Computed values

## Ti4Ag7Au in I4mm
PET-OMat-S (machine-learned potential) results
K_0: 96 GPa

## monoclinic CoPTe in P2₁/c
r²SCAN+rVV10 results
formation enthalpy: -0.3 eV per atom

## Ga7AsSb6 in Imm2, Te substituting for Sb (site 3 of 3), 1 in 12
r²SCAN+rVV10+SOC results
remark: doubtful: it includes the strain energy of another functional's geometry
substitution energy: 0.4 eV

## rhombohedral Sc₃LaO₆ in R3, neutral interstitial Cu, 40-site supercell
r2SCAN results
total spin moment per cell: 1 μ_B
max. atomic spin moment m_s: 0.242 μ_B